Calculations on LaMg2InGe in I4mm with r²SCAN yield a number of 5p electrons per indium atom in filled states of 2.9, an In 5p-band center vs. EF (occupied states) of -2.23 eV, a number of 4s electrons per germanium atom in filled states of 1.5, a Ge 4s-band center vs. EF (occupied states) of -8.85 eV, a number of 4p electrons per germanium atom in filled states of 3.6 and a Ge 4p-band center vs. EF (occupied states) of -2.67 eV. With r2SCAN+rVV10, we obtain for SnIn₄LaS₈ in R3m, No. 160 an absorptive part of the interband relative permittivity at 0.5 eV of 0.02, an absorptive part of the interband relative permittivity at 0.75 eV of 0.80, an absorptive part of the interband relative permittivity at 1 eV of 3.0, an absorptive part of the interband relative permittivity at 1.25 eV of 0.89, an absorptive part of the interband relative permittivity at 1.5 eV of 0.63 and an absorptive part of the interband relative permittivity at 2 eV of 3.3. With HSE06, we obtain for Ga₃Sr₃Ge₂SbO₁₄ in P321, No. 150 a computed band-gap energy of 5.05 eV. With r2SCAN+rVV10, we obtain for HfNaKCl₆ in P-31c, No. 163 a DOS effective mass md* of the conduction band of 18 m0, an electron effective density of states (Nc) at 300 K of 1.9e+21 cm⁻³, an E_CB2 − E_CB1 of 0.00 eV, a valence-band hole effective mass of 14 m0, a hole density-of-states effective mass of 23 m0 and an effective density of states at the valence band edge at 300 K of 2.7e+21 cm⁻³. Calculations on BaFe3(PO4)3 in Imma with r2SCAN+U yield a conduction-band effective mass of 20.00 m0. Calculations on GaAg₂Mg in Fm-3m, No. 225 with r²SCAN yield a real relative permittivity (n² − k²) at 633 nm of 5.5 and an imaginary part of the relative permittivity at 633 nm of 26. Calculations on In₄Mg₂Ca₃ in C2/m, No. 12 with r²SCAN yield a product of resistivity and electron mean free path along the least favourable axis of 44.2 ×10⁻¹⁶ Ω m². Calculations on Cr₃LiFr₂F₁₂ in R-3m, No. 166 with r2SCAN+U yield a mean Bader charge on francium atoms of 0.96 e, a mean Bader charge on lithium atoms of 0.93 e, a mean Bader charge on chromium atoms of 2.07 e and a mean Bader charge on fluorine atoms of -0.75 e.